- dissociation of adsorbed CH3CH(CH3)OH into adsorbed CH3C(CH3)OH and H on CH2CHCH2-precovered Rh(111) (3.0 CH2CHCH2 per nm²), supercell area of 1.01 nm²: r2SCAN+rVV10//rev-vdW-DF2 (remark: the same calculation in rev-vdW-DF2 missed its lab check on clean surfaces' barriers; the slab's lower magnetic state isn't used) activation barrier from the adsorbed reactant 0.96 eV, energy of the transition state relative to the gas-phase reactant 0.16 eV
- NH3* → NH2* + H* on acac-precovered Mo(110) (1.7 acac/nm²), 1.75 nm² cell, acac: acetylacetonate: r2SCAN+rVV10//rev-vdW-DF2 (remark: the same calculation in rev-vdW-DF2 missed its lab check on clean surfaces' barriers; the search may have missed a lower arrangement of the layer) activation barrier from the adsorbed reactant 0.77 eV, reverse activation barrier from the separately adsorbed products 1.85 eV
- the reaction NH3* → NH2* + H* on Ru(10-15) precovered with 1.8 (Cp) per nm², 1.69 nm² cell: rev-vdW-DF2 (remark: this method missed its lab check on clean surfaces' barriers) activation barrier from the adsorbed reactant 0.84 eV, reverse activation barrier from the separately adsorbed products 1.54 eV
- CH2C(O)CCHCHC* → CHC(O)CCHCHC* + H* on Pt(111): optB88-vdW//rev-vdW-DF2 (remark: the same calculation in rev-vdW-DF2 missed its lab check) activation barrier from the adsorbed reactant 0.67 eV
- the reaction SiH2(CH3)2* → SiH2CH3* + CH3* on Ni(111): r2SCAN+rVV10//rev-vdW-DF2 (remark: the same calculation in rev-vdW-DF2 missed its lab check; the path may rise further; it probably has a faster way to split; only an estimate, as no saddle converged; further bonds break past the saddle) activation barrier from the adsorbed reactant 0.06 eV, energy of the transition state relative to the gas-phase reactant -0.32 eV
- loss of one H atom from adsorbed CH3CCH to the surface, forming CH3CC* and H*, on Al-terminated NiAl(100): optB88-vdW//rev-vdW-DF2 (remark: the same calculation in rev-vdW-DF2 missed its lab check) activation barrier from the adsorbed reactant 1.32 eV, energy of the transition state relative to the gas-phase reactant -1.63 eV
- CHC(ads) → CH(ads) + C(ads) on mixed-terminated (Al/Ru) RuAl(110): optB88-vdW//rev-vdW-DF2 (remark: the same calculation in rev-vdW-DF2 missed its lab check) activation barrier from the adsorbed reactant 1.20 eV
- reaction Ni(Me-amd)2* → Ni(CH3NC(CH3)NCH2)(Me-amd)* + H* on Ni/Si-terminated NiSi(111) precovered with 2.6 N(CH3)2 per nm², 1.54 nm² cell, Me-amd: N,N'-dimethylacetamidinate: RPBE//rev-vdW-DF2 (remark: the surface itself rearranges; a bond is so stretched that an adsorbate may be little more than its pieces; the layer rearranges into a higher form than its reference, and a lower one may exist; only an estimate, as no saddle converged; the reactant is unbound in this method, so this means little) activation barrier from the adsorbed reactant 1.46 eV